Computed values

compound & case & method & remark & result \\
\hline
gaseous Mo(tBu)Cl5 & name: (tert-butyl)pentachloromolybdenum & ωB97X-D3(BJ) & the neutral has a lower form & net Hirshfeld charge on the Mo atom 0.67 e; Hirshfeld (stockholder) charge of the tertiary butyl group 0.08 e; minimum Hirshfeld charge on a single Cl atom -0.22 e; maximum Cl partial atomic charge (Hirshfeld) -0.12 e \\
gaseous MoF5(NCO)⁻ & doublet, anion of: pentafluoro(isocyanato)molybdenum & ωB97X-D3(BJ) & a structure keeps a stray imaginary mode & net Hirshfeld charge on the Mo atom 0.92 e; minimum Hirshfeld charge on a single F atom -0.32 e; maximum F partial atomic charge (Hirshfeld) -0.29 e; Hirshfeld charge on the isocyanato ligand -0.46 e; Hirshfeld spin on Mo 0.78; lowest Hirshfeld spin population on a single F atom 0.03 \\
gaseous MoOI2 & name: diiodooxomolybdenum & ωB97X-D3(BJ) & - & net Hirshfeld charge on the Mo atom 0.60 e; net Hirshfeld charge on the O atom -0.28 e; Hirshfeld charge per I atom -0.16 e; Hirshfeld spin on Mo 1.84; Hirshfeld spin on O -0.06; Hirshfeld spin population per I atom 0.11 \\
gaseous MoCl3I⁺ & doublet, cation of: trichloroiodomolybdenum & ωB97X-D3(BJ) & - & net Hirshfeld charge on the Mo atom 0.68 e; Hirshfeld charge per Cl atom 0.04 e; net Hirshfeld charge on the I atom 0.22 e; Hirshfeld spin on Mo 0.74; Hirshfeld spin population per Cl atom 0.05; Hirshfeld spin on I 0.07 \\
gaseous MoOClBr & name: bromochlorooxomolybdenum & ωB97X-D3(BJ) & - & net Hirshfeld charge on the Mo atom 0.70 e; net Hirshfeld charge on the O atom -0.29 e; net Hirshfeld charge on the Cl atom -0.22 e; net Hirshfeld charge on the Br atom -0.20 e; Hirshfeld spin on Mo 1.85; Hirshfeld spin on O -0.06 \\
gaseous Mo(N2)⁺ & sextet, cation of: (dinitrogen)molybdenum & ωB97X-D3(BJ) & - & net Hirshfeld charge on the Mo atom 0.81 e; Hirshfeld charge on the dinitrogen ligand 0.19 e; Hirshfeld spin on Mo 4.85; Hirshfeld spin population on the dinitrogen ligand 0.15 \\
gaseous MoO2F & name: fluorodioxomolybdenum & ωB97X-D3(BJ) & - & net Hirshfeld charge on the Mo atom 0.96 e; Hirshfeld charge per O atom -0.34 e; net Hirshfeld charge on the F atom -0.27 e; Hirshfeld spin on Mo 0.94; Hirshfeld spin population per O atom 0.03; Hirshfeld spin on F 0.01 \\
gaseous MoCpCl(CO)3⁻ & doublet, anion of: tricarbonylchloro(cyclopentadienyl)molybdenum & ωB97X-D3(BJ) & - & net Hirshfeld charge on the Mo atom 0.35 e; sum of Hirshfeld atomic charges over the C5H5 ligand -0.29 e; net Hirshfeld charge on the Cl atom -0.47 e; least positive Hirshfeld partial charge among the CO ligands -0.24 e; maximum Hirshfeld ligand charge q_max(CO) -0.17 e; Hirshfeld spin on Mo 0.37 \\
gaseous MoO2(NEt2) & name: (diethylamido)dioxomolybdenum & ωB97X-D3(BJ) & - & net Hirshfeld charge on the Mo atom 0.78 e; Hirshfeld charge per O atom -0.40 e; Hirshfeld fragment charge q(NEt2) 0.02 e; Hirshfeld spin on Mo 0.96; Hirshfeld spin population per O atom 0.02; Hirshfeld spin population on the NEt2 ligand 0.00 \\
gaseous Mo(CO)(NH3)⁻ & quartet, anion of: ammine(carbonyl)molybdenum & ωB97X-D3(BJ) & - & net Hirshfeld charge on the Mo atom -0.41 e; q_Hirshfeld(CO) -0.47 e; Hirshfeld fragment charge of the coordinated ammonia molecule -0.11 e; Hirshfeld spin on Mo 3.24; Hirshfeld spin population on the carbonyl ligand -0.01; sum of Hirshfeld atomic spin populations over the NH3 ligand -0.23 \\
gaseous Mo(CO)5(N2)⁺ & doublet, cation of: pentacarbonyl(dinitrogen)molybdenum & ωB97X-D3(BJ) & - & net Hirshfeld charge on the Mo atom 0.34 e; least positive Hirshfeld partial charge among the CO ligands 0.10 e; maximum Hirshfeld ligand charge q_max(CO) 0.11 e; Hirshfeld charge on the dinitrogen ligand 0.15 e; Hirshfeld spin on Mo 0.70; lowest CO ligand spin population (Hirshfeld) 0.04 \\
gaseous MoO2(Me-amd)2⁻ & doublet, rearranged, anion of: bis(N,N'-dimethylacetamidinato)dioxomolybdenum & ωB97X-D3(BJ) & - & net Hirshfeld charge on the Mo atom 0.77 e; minimum Hirshfeld charge on a single O atom -0.49 e; maximum O partial atomic charge (Hirshfeld) -0.48 e; Hirshfeld spin on Mo 0.71; lowest Hirshfeld spin population on a single O atom 0.01; maximum Hirshfeld spin population ρ_s(O) 0.14 \\
gaseous MoCl(CO)3⁺ & triplet, cation of: tricarbonylchloromolybdenum & ωB97X-D3(BJ) & - & net Hirshfeld charge on the Mo atom 0.65 e; net Hirshfeld charge on the Cl atom -0.07 e; least positive Hirshfeld partial charge among the CO ligands 0.12 e; maximum Hirshfeld ligand charge q_max(CO) 0.19 e; Hirshfeld spin on Mo 1.37; Hirshfeld spin on Cl 0.20 \\
gaseous MoF⁻ & quintet, anion of: molybdenum monofluoride & ωB97X-D3(BJ) & a ground state's spin is unsure & net Hirshfeld charge on the Mo atom -0.59 e; net Hirshfeld charge on the F atom -0.41 e; Hirshfeld spin on Mo 3.90; Hirshfeld spin on F 0.10 \\
gaseous Mo(O2CH)⁻ & septet, anion of: (formato)molybdenum & ωB97X-D3(BJ) & a ground state's spin is unsure & net Hirshfeld charge on the Mo atom -0.35 e; Hirshfeld charge on the formato ligand -0.65 e; Hirshfeld spin on Mo 5.85; Hirshfeld spin population on the formato ligand 0.15 \\
gaseous MoCl2(CO)⁻ & quartet, anion of: carbonyldichloromolybdenum & ωB97X-D3(BJ) & - & net Hirshfeld charge on the Mo atom 0.21 e; Hirshfeld charge per Cl atom -0.42 e; q_Hirshfeld(CO) -0.38 e; Hirshfeld spin on Mo 2.55; Hirshfeld spin population per Cl atom 0.13; Hirshfeld spin population on the carbonyl ligand 0.20 \\